Crystal; Symmetry; System; Functional; Computed bandgap [eV]; experiment
TaHf2Si2; -; (100) film, thickness: approx. 14 Å, indexing: ordered cell; LDA; 0.00; -
Nb2Ti2CN3; P4/mmm; (110) slab, 10.8 Å thin film; HISS; 0.00; -
CrPS3Te; C2/m; -; HSE; 1.29; -
MoSi2-type AlAu2; -; (100) slab, 10.0 Å thin film; LDA; 0.00; bulk AlAu2 (phase not stated): band gap 0 eV (metallic, no gap)
Zr2Pt2Ga; C2/c; (100) surface, 13.3 Å film; HSE; 0.00; -
MgCd2Se3; P-3m1; (10-10) surface, 3.4 Å film; GGA-PBEsol; 0.69; -
SnRh8; I4/mmm; (110) slab, 11.5 Å thin film; r²SCAN; 0.00; -
Ti2VSn; P4/mmm; (110) surface, 9.3 Å film; HSE03; 0.00; -
NiWP; P-62m; -; GGA-PBEsol; 0.00; -
ordered Mg0.5Hg0.5S; Cm; -; sX-LDA; 1.72; -
Mg4Sc3TiRh4Pt4; P-42m; -; r²SCAN; 0.00; -
ordered MoS1.5Te0.5; P2/m; sheet, 2 monolayers; SCAN+rVV10; 0.95; -
ordered Mg0.5Hg0.5Se; Pmn21; -; r²SCAN; 0.86; -
Al2GaNiPd2Hf3; -; (010) film, ~12 Å thick ({10-10} of the parent hexagonal lattice), outermost Pd replaced by Cu; HSE; 0.00; -
Pd3Ag; P63/mmc; (0001) surface, 6.9 Å film; SOGGA; 0.00; -
AlCo2Ir; -; (110) film, ~7 Å thick, outermost Al replaced by Ag; HSE; 0.00; -
ordered Hg0.4Zn0.6S0.8Se0.2; I-4m2; (100) slab, 3.9 Å thin film; r²SCAN; 2.04; -
Ru2V5; C2/m; -; BLYP; 0.00; -
GaAg2BaGe; -; (100) film, ≈9-Å-thick layer with the outermost Ag substituted by Au, indices in the ordered crystal's lattice basis; HSE; 0.00; -
GaAgSr2; Amm2; (010) slab, 6.8 Å thin film; HISS; 0.00; -
RhTa4; -; (110) film, slab thickness ca. 10 Å, Miller indices {310} in the underlying cubic lattice, Nb substitution at the outermost Ta positions; HSE; 0.00; -
Al5Cu2Ni2Ru; -; (110) film, ≈8-Å-thick layer with the outermost Al substituted by In, indices in the ordered crystal's lattice basis; HSE12s; 0.00; -
ordered ZrS1.25Se0.25Te0.5; Pm; -; rVV10; 0.00; -
Sn2GaLa6; P-62m; -; HSE; 0.00; -
Co3PdNi2; P3m1; (11-20) surface, 7.6 Å film; r2SCAN+rVV10; 0.00; -
ordered NaIn0.5Ga0.5Se2; I-4; (100) slab, 16.8 Å thin film; GGA-PBEsol; 1.35; -
CuHfSc2; P4/mmm; (110) slab, 8.9 Å thin film; HSEsol+SOC; 0.00; -
ordered Mg0.25Cd0.25Zn0.5Te; P3m1; (11-20) slab, 11.0 Å thin film; vdW-DF2; 1.60; -
ordered Al2Sn0.5Si0.5Se; I-4; -; HSE03; 1.33; -
SnSrS2; Pmn21; -; HISS; 1.04; -
BiFeO4; I41md; (110) slab, 4.8 Å thin film; HSE; 0.86; -
InCu2Mg; -; (110) film, ~11 Å thick, outermost Cu replaced by Zn; BEEF-vdW; 0.00; -